Task: estimate the a search for other structures (r²SCAN, from learned potentials' guesses) result for Be₄Ti₂O₇ in Cmc2₁.
Answer: energy above this phase of the most stable alternative polymorph from a structure search -28 meV/atom

Q: What does a search for other structures (r²SCANh, from learned potentials' guesses) give for CdSnP₈ in P1̄?
A: The energy above this phase of the most stable alternative polymorph from a structure search is -43 meV/atom.

Q: What does a search for other structures (r²SCAN, from learned potentials' guesses) give for PaC (protactinium monocarbide) in Fm3̄m?
A: The energy above this phase of the most stable alternative polymorph from a structure search is 25 meV/atom.

Task: estimate the a search for other structures (r²SCAN, from learned potentials' guesses) result for Li₂PdH₃ in Immm.
Answer: energy above this phase of the most stable alternative polymorph from a structure search -5 meV/atom